DFT results

Q: What does one-shot HSE06 on r2SCAN+rVV10 orbitals and geometries give for a freestanding ZrO₂ membrane with (001) faces and 6 cation layers, derived from the tetragonal P42/nmc polymorph (1 oxygen per 26 Å² of each face exchanged for 2 chlorine apiece, indices for lattice parameters 3.6, 3.6 and 5.2 Å) (remark: not checked against measurements; it may have no barrier to the lower form; only metastable; the k-mesh can miss a band edge)?
A: The electron affinity (EA) based on the bulk conduction band edge, averaged over the top and bottom surfaces is 4.34 eV.

Q: What does optB88-vdW//r2SCAN+rVV10 give for the reaction Ru(cymene)(chd) → C16H21Ru* + H* (by C-H scission; Ru(cymene)(chd) = (1,3-cyclohexadiene)(p-cymene)ruthenium) on bare Ru(0001) (1.01 nm² cell) (remark: r2SCAN+rVV10 missed its lab check on barriers; a higher saddle may lie on the way; crowded by its periodic images)?
A: The apparent activation energy relative to the separated reactants is -1.74 eV.

Task: estimate the optB88-vdW//rev-vdW-DF2 result for the (112̄1) face of VSi₂ (P6₂22) (outer planes as cut: VSi2/Si/VSi/VSi2 at depths of 0.0/0.3/0.4/1.8 Å) (remark: not checked against measurements).
Answer: surface formation energy 2.52 J/m^2

Q: What does RPBE ΔSCF on r2SCAN+rVV10 geometries give for a surface Ru atom (bonded to 6 Al and 4 Ru, and to Si of the adsorbate; 0.1 Å above the adsorbate-free surface's top heavy atom) beside intact adsorbed SiH3 on bare RuAl (110) substrate (surface concentration Γ = 1.00 nm⁻²) (remark: its lab check passed, but had no case like this; partly dissociated, with a bond stretched by over 18%; at best metastable, as a reacted form is lower)?
A: The binding energy offset of the ruthenium 3d5/2 photoemission peak from the substrate's own peak is 0.13 eV.